Computed values

Ca3Cd4ZnO8 (C2/m) / r2SCAN / electron effective mass m_e* at 17° from the (001) normal: 0.28 m_e / electron mass transverse to that direction: 0.27 m_e
UHSeI (R3m, No. 160) / r²SCAN+rVV10 / in-plane electron effective mass m*_ab: 1.6 m_e
KCe₂CuS₄ (Cmcm, No. 63) / r2SCAN / a-axis electron effective mass: 0.58 m_e / electron mass parallel to the b-axis: 1.1 m_e / effective electron mass in the c direction: 4.0 m_e
AgHg₂AsO₄ (Pbam, No. 55) / r2SCAN / effective electron mass in the c direction: 0.17 m_e / electron mass parallel to the b-axis: 0.34 m_e / a-axis electron effective mass: 0.48 m_e
Ba₃Zr₂TiO₉ (P3̄m1, No. 164) / r2SCAN / in-plane electron effective mass m*_ab: 0.80 m_e / effective electron mass in the c direction: 0.82 m_e
Lu₂V₂O₇ (P1, No. 1) / r²SCAN+U / m_n* at 25° to the bc-plane normal: 5.4 m_e / effective mass of electrons at an angle of 12° to [111̄]: 6.8 m_e / effective mass of electrons at an angle of 16° to [011]: 18 m_e
LiTaSeS (P63mc) / r2SCAN / in-plane electron effective mass m*_ab: 0.62 m_e / effective electron mass in the c direction: 0.41 m_e
BaPdO₂ (Cmcm, No. 63) / r2SCAN / effective electron mass in the c direction: 0.70 m_e / a-axis electron effective mass: 1.1 m_e / electron mass parallel to the b-axis: 44 m_e
C₈H₈Cl₂CoN₄S₂ (C2/c, No. 15) / r²SCAN+rVV10 / electron effective mass in a direction tilted 9 degrees from the c axis: 2.4 m_e / electron mass parallel to the b-axis: 4.7 m_e / m_n* at 9° to the bc-plane normal: 9.8 m_e
HoErY₂N₄ (P2/m, No. 10) / r2SCAN / electron mass parallel to the b-axis: 0.20 m_e / effective mass of electrons in the [101̄] direction: 0.21 m_e / effective mass of electrons in the [101] direction: 0.22 m_e
K₃LuSb₂O₆ (P3̄m1, No. 164) / r2SCAN / in-plane electron effective mass m*_ab: 0.66 m_e / effective electron mass in the c direction: 0.95 m_e
C₁₈H₁₄CuN₈O₈S₂ (P1̄, No. 2) / r²SCAN+rVV10 / effective electron mass along a direction 4° from [010]: 11 m_e / m_n* at 5° to the bc-plane normal: 36 m_e
Rb₆HCl₂F₃ (C2/m, No. 12) / r²SCAN+rVV10 / electron mass parallel to the b-axis: 0.63 m_e / a-axis electron effective mass: 2.0 m_e / m_e* (⊥ ab): 3.6 m_e
Na2CaPaS4 (P2/m) / r2SCAN / electron mass parallel to the b-axis: 2.2 m_e / effective mass of electrons at an angle of 6° to [101]: 4.0 m_e / effective mass of electrons at an angle of 6° to [101̄]: 17 m_e
Na₃GaAs₂ (Ibam, No. 72) / r²SCAN+rVV10 / a-axis electron effective mass: 0.53 m_e / effective electron mass in the c direction: 0.60 m_e / electron mass parallel to the b-axis: 0.61 m_e
AgTeO3 (P21/c) / r2SCAN / effective mass m_n* for electrons 8° away from the a axis: 0.70 m_e / electron mass parallel to the b-axis: 1.2 m_e / electron effective mass m_e* at 8° from the (001) normal: 1.6 m_e
KSbOSe (Cc, No. 9) / r²SCAN+rVV10 / electron effective mass in a direction tilted 5 degrees from the c axis: 0.38 m_e / electron mass parallel to the b-axis: 0.62 m_e / m_n* at 5° to the bc-plane normal: 1.4 m_e
FeSb₂O₃Br₂ (P1̄, No. 2) / r²SCAN+U+rVV10 / effective mass of electrons at an angle of 9° to [11̄0]: 0.49 m_e / effective mass of electrons at an angle of 18° to [110]: 0.76 m_e / electron effective mass m_e* at 8° from the (001) normal: 1.9 m_e
KSbO₂ (C2/c, No. 15) / r2SCAN / effective mass m_n* for electrons 14° away from the a axis: 0.53 m_e / electron mass parallel to the b-axis: 0.58 m_e / electron effective mass m_e* at 14° from the (001) normal: 0.97 m_e
FrTl₃Br₄ (Cmmm, No. 65) / r²SCAN+rVV10 / effective electron mass in the c direction: 0.31 m_e / a-axis electron effective mass: 0.32 m_e / electron mass parallel to the b-axis: 1.6 m_e
K₃Sc₂USe₆ (C2/m, No. 12) / r²SCAN+rVV10 / electron mass parallel to the b-axis: 0.61 m_e / m_n* at 5° to the bc-plane normal: 0.64 m_e / electron effective mass in a direction tilted 5 degrees from the c axis: 1.1 m_e
Cu₂MnGeTe₂S₂ (Fmm2, No. 42) / r2SCAN / electron mass parallel to the b-axis: 0.29 m_e / effective electron mass in the c direction: 0.70 m_e / a-axis electron effective mass: 1.2 m_e
C₁₂H₈N₂O₄Se (C2/c, No. 15) / r²SCAN+rVV10 / effective mass of electrons at an angle of 4° to [101]: 1.6 m_e / effective mass m_n* for electrons 21° away from the a axis: 18 m_e / electron mass parallel to the b-axis: 35 m_e
Na₂LiAlSb₂ (Ibam, No. 72) / r²SCAN+rVV10 / a-axis electron effective mass: 0.46 m_e / electron mass parallel to the b-axis: 0.52 m_e / effective electron mass in the c direction: 0.87 m_e